Simulation summary

Within rev-vdW-DF2, CH3CH(CH3)OH on ruthenium(0001) with a Me-amd precoverage of 3.1 per nm² (1.59 nm² cell, Me-amd: N,N'-dimethylacetamidinate) is found to have a longest C–C bond in the adsorbed species of 1.53 Å and a C–O bond length in the adsorbate of 1.44 Å.

HfHCp(NH)Cl adsorbed on Hf/N-terminated HfN(100) was studied in rev-vdW-DF2, where its longest C–C bond in the adsorbed species equals 1.43 Å, its Hf–Cl bond length in the adsorbate equals 2.59 Å, its Hf–H bond length in the adsorbate equals 2.07 Å and its Hf–N bond length in the adsorbate equals 2.06 Å.